Calculated properties

[r2SCAN+rVV10] Te₇S₂ (C2): E_form = 0.04 eV per atom
[r2SCAN+rVV10] (013)-oriented Cs₄Be₂SnGeTe₈ surface (F222): surface energy σ = 0.21 J m-2
[r2SCAN] YAsSe (Cmce): D_calc = 5.99 g/cc, decomposition energy (negative if stable) = 9 meV atom⁻¹, crystal binding energy relative to isolated atoms = 4.83 eV per atom, electronic density of states at the Fermi level N(EF) = 0.00 per eV per atom
[G0W0 from r2SCAN (with r2SCAN's spin-orbit coupling added)] Pb₃Ta₄O₁₃ (R3m): minimum vertical band gap from one-shot GW with spin-orbit coupling = 4.44 eV, calculated minimum direct gap minus fundamental gap from G0W0 with spin-orbit coupling = 0.13 eV
[r2SCAN] YScB2N4 (R-3m), temperature: 300: r2SCAN BTE lattice thermal conductivity along c at room temperature = 25.44 W/(m K)
[HSE06] Cs3Rb5(SeH)4I4 (R3m): calculated band gap = 4.17 eV
[r2SCAN+U] Ni₁₁O₁₂ (P3̄m1): magnetic moment = 0.17 μB per atom
[r2SCAN+U] Fe₅O₆ (P2₁): max. atomic moment = 3.92 Bohr magnetons, saturation magnetisation μ_0M_s = 0.42 T, energy of the lowest non-ferromagnetic order relative to the ferromagnetic state = -91 meV per magnetic atom